First-principles data

Formula  Symmetry  Case  Method  Remark  Result
planar-constrained hexagonal h-GaN with 4.17% of the cations replaced by Mg and 2.08% by Nb  -  cell and ions relaxed to zero stress, single Ga$_{45}$Mg$_2$NbN$_{48}$ SQS cell  DFT (PBEsol)  not checked against measurements  cell parameter a 3.322 Å; unit-cell dimension along the c axis 4.704 Å
low-density amorphous InGaZnO$_4$ (5.24 g/cm³)  -  O atom (bonded to 1 In, 1 Ga and 1 Zn at 1.92 to 2.17 Å), melt-quench model no. 2, without defects  LAK on r²SCAN geometries  such values missed their lab check; a learned potential made the glass  C_Q (e²qQ/h) of ¹⁷O 3.45 MHz
bare Ru(0001)  -  surface Ru atom (bonded to 9 Ru, and to 2 C and N of the adsorbate; 0.1 Å below the adsorbate-free surface's top heavy atom) beside intact adsorbed benzotriazole, coverage 0.99 per nm²  r²SCAN ΔSCF on r²SCAN+rVV10 geometries  its lab check passed, but had no case like this  Ru 3d5/2 BE (vs. E$_F$, one-point calibration to experiment) 279.59 eV; ΔE$_B$(Ru 3d5/2) relative to the substrate line -0.40 eV; initial-state term of ΔE$_B$(Ru 3d5/2) relative to the substrate line -0.42 eV; final-state term of ΔE$_B$(Ru 3d5/2) relative to the substrate peak 0.02 eV
amorphous SiO2 with 4.1 OH per nm²  -  tetrakis(dimethylamido)hafnium adsorbed on a full inhibitor layer of HCOOH (bound by HCOOH + OH* → CHO2* + H2O; 4.1 per nm²), 1.45 nm² cell  rev-vdW-DF2//r²SCAN+rVV10  not checked against measurements; one patch of a glass that a learned potential made; the slab has a lower form  molecular ΔE$_{ads}$ (negative for binding) -0.67 eV
hafnium oxide (HfO$_2$)  Pca2$_1$  substitutional silicon on the hafnium site (Si$_\text{Hf}$)  r²SCAN with HSE06 band edges  the host's gap may be too narrow  (1-/2-) CTL above the VBM 5.01 eV; (1-/2-) CTL below the CBM 1.07 eV
H interstitial in amorphous Ga-Zn-O (Ga:Zn = 1:5)  -  -  HISS  a learned potential made the glass; not checked against measurements  σ$_{sites}$ of the minimum single-hop proton hopping barrier to another O, q = +1 0.29 eV; site-to-site variation (standard deviation) of the lowest single-step migration energy, H moving among metals at charge -1 0.38 eV
amorphous In-Ga-Zn oxide (In:Ga:Zn = 1:1:2)  -  O atom (bonded to 2 In and 2 Zn; 2.65 Å from the defect) at interstitial H (charge -1; as H on metal; nearest metals Zn at 1.7 Å, Zn at 1.7 Å, Ga at 2.5 Å, Zn at 3.0 Å and Ga at 3.2 Å)  r2SCAN meta-GGA  not checked against measurements; a learned potential made the glass; usually not the lowest form at this charge; without the cell's charged background, about 0.2 eV higher per unit of positive charge; with the core hole its sign may differ  initial-state O 1s core-level binding energy shift relative to the O average in the defect-free film -0.18 eV; initial-state O 1s core-level binding energy shift relative to the same atom in the defect-free structure -0.16 eV
amorphous In-Zn oxide (In:Zn = 1:3)  -  Zn atom (bonded to 3 O; to 4 O without the defect; 2.43 Å from the defect) at an O vacancy (charge +2; the missing O was bonded to 4 Zn; nearest metals Zn at 2.4 Å, Zn at 2.5 Å, Zn at 2.5 Å, Zn at 2.6 Å and Zn at 2.8 Å)  r2SCAN meta-GGA  such values missed their lab check; a learned potential made the glass  C_Q(⁶⁷Zn) 58.1 MHz; η$_Q$ 0.18